DFT results

Q: What does HSE06 on r2SCAN geometries give for an In atom (bonded to 5 O at 2.08 to 2.21 Å) in amorphous In-Ga oxide (In:Ga = 2:1) (defect-free, quenched sample 1) (remark: such values missed their lab check, which had only other elements; a learned potential made the glass)?
A: The quadrupole coupling constant C_Q of ¹¹⁵In is 241 MHz.

Task: estimate the rev-vdW-DF2//r2SCAN+rVV10 result for the reaction O-H* + Hf(NO3)4 → O-Hf(NO3)3* + HNO3 on hydroxylated monoclinic ZrO₂(1̄11) facet bearing 4.5 bridging OH groups per square nanometer (1.33 nm² of surface per supercell) (remark: r2SCAN+rVV10 missed its lab check on barriers; a higher saddle may lie on the way; a lower path may exist; includes a rearrangement of the surface; the adsorbed molecule has a nearly broken bond; the saddle may be that of another motion).
Answer: energy barrier with respect to the adsorbed state 1.59 eV

Q: What does r2SCAN+rVV10 give for the etch step (*O)3Si(CH3) + HCl(g) → (*O)2SiCl(CH3) + *OH (HCl breaking the Si-O back bond) on a-SiO₂ with 4.1 Si-CH₃ groups/nm² (initial d(Si-O) = 1.61, 1.64, 1.66 Å and d(Si-C) = 1.84 Å at the reacting Si, 1.66 Å bond broken, cell area 1.45 nm²) (remark: one patch of a glass that a learned potential made; one site of one small amorphous model; charges from the smooth valence density)?
A: The net charge of the gas-derived atoms at the transition state from Bader analysis is -0.04 e.

Q: What does RPBE on rescaled r2SCAN geometries give for a free-standing 1.08 nm thick (111) film of RhSi [P2₁3, cubic] (asymmetric slab of 16 atomic layers, Rh-terminated top surface cut 0.81 Å above the next Si layer, T = 300 K, transport along [101̄]) (remark: not checked against measurements)?
A: The ballistic electrical conductance per unit transverse length is 2.86 G₀/nm, the ballistic conductance per unit area is 0.203 ×10¹⁵ S/m², the ratio of ballistic conductance per cross-sectional area to that of the bulk is 1.95 and the ratio of electrical conductivity to that of the bulk for a common constant relaxation time is 0.937.

Q: What does RPBE//rev-vdW-DF2 give for the reaction Ti(N(CH3)2)2(Cp)* → Ti(N(CH3)2)2* + (Cp)* on Al-terminated γ-TiAl(110) (remark: this method puts whole depositions too far uphill; may include the slab's own magnetism)?
A: The reaction energy at infinite separation of the adsorbed species is 0.26 eV.

Q: What does r2SCAN+rVV10 give for ZrO₂, tetragonal, S.G. P42/nmc, cation sites 12.5% Al and 6.25% W (zero external stress, random alloy modelled by one Zr₂₆Al₄W₂O₆₄ SQS) (remark: this method missed its lab check; the tetragonal cell is distorted, and is tetragonal only on average)?
A: The one third of the trace of the static dielectric tensor at fixed strain is 31.6, the smallest principal static relative permittivity, strain-clamped is 19.3, the intermediate principal value of the clamped static dielectric tensor is 30.4 and the largest principal static εr at constant strain is 45.0.

Q: What does r2SCAN + T-matrix and Boltzmann transport give for a Sn_As center in AlAs (defects of charge -1 at 1 × 10²⁰ cm⁻³, no scattering by free electrons or holes) (remark: this method missed its lab check on dopants that give free carriers; the defect's scattering is probably a little low)?
A: The kL (T = 300 K, boundary scattering length 20 nm) is 7.18 W/(m K), the kL (T = 300 K, boundary scattering length 100 nm) is 15.4 W/(m K) and the kL (T = 300 K, boundary scattering length 1000 nm) is 29.1 W/(m K).

Q: What does HSE06 on r2SCAN geometries give for an O atom (neighbours Ga at 1.81 Å (which has 4 O), Zn at 1.99 Å (4 O), In at 2.06 Å (4 O); 1.8 Å from the defect) at an O vacancy (charge +2; the missing O was bonded to 3 In and 1 Ga; nearest metals Ga at 2.1 Å, In at 2.4 Å, In at 2.4 Å, In at 2.6 Å and In at 3.1 Å) in InGaZnO₄ in a low-density amorphous state at 5.53 g/cm³ (remark: such values missed their lab check; a learned potential made the glass)?
A: The ¹⁷O quadrupolar coupling constant C_Q is 5.52 MHz and the asymmetry ηQ of the quadrupole coupling tensor is 0.57.

Task: estimate the rev-vdW-DF2//r2SCAN+rVV10 result for the reaction AsH2* → AsH* + H* (decomposition of an adsorbed fragment; the group's H moves to a surface Si atom that is two bonds from its site, and its As atom bonds to a surface Si atom that is two bonds from its site) at the two atoms of one dimer (Si-AsH2 and Si-H) on otherwise clean Si(001)-2×1 (2.36 nm² cell) (remark: not checked against measurements; a bare dimer is flat rather than buckled in some state; its electronic state is in doubt).
Answer: reaction energy ΔE -0.44 eV

Task: estimate the RPBE//rev-vdW-DF2 result for Al(CH₂CHCH₂)I on the Al/Ir-terminated (110) surface of IrAl (remark: the same calculation in rev-vdW-DF2 missed its lab check).
Answer: ΔEf [Al(s), CH₄(g), HI(g), H₂(g) reference] 0.93 eV

Q: What does HSE give for interstitial O in a stack of amorphous SiO2 between Ru(0001) electrodes with 1.1 more O per nm² (9.4 Å from the electrode's outer plane at interface 1, in the amorphous SiO2, 10.5×10¹³ per cm²) (remark: one site in one model; a lone defect's would differ; includes a false magnetism of the electrode; far spins add noise; only one void was searched; not checked against measurements)?
A: The defect formation energy for electrons exchanged with the electrode Fermi level, with respect to O₂ molecules is 1.27 eV.

Q: What does ωB97M-V//ωB97X-D3(BJ) give for gaseous SiHMeCl (name: chlorohydrido(methyl)silicon)?
A: The Si 3p component of the MO hosting the attached electron after geometry relaxation of the anion is 55 %, the Si 3s component of the MO hosting the attached electron after geometry relaxation of the anion is 22 %, the Cl 3p component of the MO hosting the attached electron after geometry relaxation of the anion is 9 %, the H 1s component of the MO hosting the attached electron after geometry relaxation of the anion is 8 % and the rms radius of the added electron's orbital at the anion equilibrium geometry is 1.9 angstrom.

Task: estimate the harmonic transition-state theory on r2SCAN+rVV10//rev-vdW-DF2 result for the reaction chain-C6* → 2 CCC* on Si-terminated TaSi2(10-12) (chain-C6: a chain of bare carbon atoms) (remark: the same calculation in rev-vdW-DF2 missed its lab check on barriers; the surface itself rearranges; a much lower path may exist).
Answer: log10 of the rate constant of the forward reaction in s⁻¹ at 200 °C -2.3, log10 of the rate constant of the forward reaction in s⁻¹ at 300 °C 0.6, log10 of the rate constant of the forward reaction in s⁻¹ at 400 °C 2.7 and log10 of the reverse rate coefficient in s⁻¹ per surface site at 300 °C, for unit coverages of the reacting species -4.5

Q: What does r²SCAN give for the P_Si-Hᵢ associate in beta-Si₃N₄ (total magnetization (μB): 1 for q = -1, 0 for q = -2) (remark: it has rearranged away from the named sites; one charge is never the lowest (negative U); such energies were too low in their lab check)?
A: The vertical transition energy for radiative electron capture, initial charge state -1 is 0.27 eV, the vertical photoionization energy for electron emission from charge state -2 is 2.71 eV, the Eem^vert (h⁺ capture, initial q = -2) is 2.28 eV and the E_abs for hole photoemission to the valence band from q = -1 (vertical) is 4.72 eV.

Task: estimate the HSE result for Hf₀.₅Zr₀.₅O₂ in the tetragonal P42/nmc structure with Cr replacing 12.5% of the cations, charge-balanced by vacancies on 3.12% of the O sites (zero external stress, random alloy modelled by one Hf₁₄Zr₁₄Cr₄O₆₂ SQS) (remark: the same calculation in r2SCAN+rVV10 missed its lab check; the tetragonal cell is distorted, and is tetragonal only on average).
Answer: one third of the trace of the static dielectric tensor at fixed strain 29.9, smallest principal static relative permittivity, strain-clamped 21.2, intermediate principal value of the clamped static dielectric tensor 33.7 and largest principal static εr at constant strain 34.8

Task: estimate the ωB97M-V/SMD//B3LYP-D4 with no outer waters result for [Bi(C₂H₃N₃)(OH)(H₂O)₄]²⁺(aq) (pentagonal pyramidal, singlet, ligand bound by 1 ring N, protonated at ring N; ligand, in any protonation state: 1,2,4-triazole).
Answer: HOMO energy -10.704 eV, E(LUMO) (may correspond to a diffuse state) 0.553 eV, continuum solvation energy -860.5 kJ/mol and magnitude of the dipole moment with the center of mass as origin 8.51 D